Simulation summary

When dissolved Si in ZrN in Fm-3m (rich limits set by the pure elements or spontaneous vacancies, ignoring other compounds) is calculated with optB86b-vdW on r²SCAN geometries (remark: not checked against measurements; this route is in doubt), the Zr-rich equilibrium activation enthalpy of interstitial diffusion, with its most stable site as the zero of energy is 7.66 eV and the N-rich equilibrium activation enthalpy of interstitial diffusion, with its most stable site as the zero of energy is 8.34 eV.
When solute Al atoms in Ta2C in #164 (Δμi ≤ 0 and vacancy E_f ≥ 0 as the only bounds on the rich limits, no limits from other compounds) is calculated with RPBE on r²SCAN geometries (remark: not checked against measurements), the Ta-rich equilibrium activation enthalpy of interstitial diffusion, with its most stable site as the zero of energy is 6.92 eV and the C-rich equilibrium activation enthalpy of interstitial diffusion, with its most stable site as the zero of energy is 7.92 eV.
When solute Co atoms in MoN in #62 (Δμi ≤ 0 and vacancy E_f ≥ 0 as the only bounds on the rich limits, no limits from other compounds) is calculated with PBEsol on r²SCAN geometries (remark: not checked against measurements; the perfect host can distort, which makes this less sure; this route is in doubt), the Mo-rich equilibrium activation enthalpy of interstitial diffusion, with its most stable site as the zero of energy is 5.19 eV and the N-rich equilibrium activation enthalpy of interstitial diffusion, with its most stable site as the zero of energy is 6.26 eV.
When solute Ag atoms in TiB2 in #191 (Δμi ≤ 0 and vacancy E_f ≥ 0 as the only bounds on the rich limits, no limits from other compounds) is calculated with optB86b-vdW on r²SCAN geometries (remark: not checked against measurements; may not be converged with the cell's size; this route is in doubt), the Ti-rich equilibrium activation enthalpy of interstitial diffusion, with its most stable site as the zero of energy is 7.91 eV and the B-rich equilibrium activation enthalpy of interstitial diffusion, with its most stable site as the zero of energy is 10.10 eV.
When solute Au atoms in TiN in #225 (Δμi ≤ 0 and vacancy E_f ≥ 0 as the only bounds on the rich limits, no limits from other compounds) is calculated with RPBE on r²SCAN geometries (remark: not checked against measurements), the Ti-rich equilibrium activation enthalpy of interstitial diffusion, with its most stable site as the zero of energy is 7.70 eV and the N-rich equilibrium activation enthalpy of interstitial diffusion, with its most stable site as the zero of energy is 7.77 eV.
When solute Ag atoms in Ti2N in #136 (Δμi ≤ 0 and vacancy E_f ≥ 0 as the only bounds on the rich limits, no limits from other compounds) is calculated with PBEsol on r²SCAN geometries (remark: not checked against measurements), the Ti-rich equilibrium activation enthalpy of interstitial diffusion, with its most stable site as the zero of energy is 1.60 eV and the N-rich equilibrium activation enthalpy of interstitial diffusion, with its most stable site as the zero of energy is 3.81 eV.
We ran PBEsol on r²SCAN geometries on dissolved Ni in Nb2N in P-31m (rich limits set by the pure elements or spontaneous vacancies, ignoring other compounds) (remark: not checked against measurements) and found that its Nb-rich equilibrium activation enthalpy of interstitial diffusion, with its most stable site as the zero of energy is 2.24 eV and its N-rich equilibrium activation enthalpy of interstitial diffusion, with its most stable site as the zero of energy is 3.83 eV.
When dissolved W in Ta4N3 in I4/mmm (an ordered alloy, rich limits set by the pure elements or spontaneous vacancies, ignoring other compounds) is calculated with r²SCAN (remark: not checked against measurements), the Ta-rich equilibrium activation enthalpy of interstitial diffusion, with its most stable site as the zero of energy is 10.55 eV and the N-rich equilibrium activation enthalpy of interstitial diffusion, with its most stable site as the zero of energy is 10.83 eV.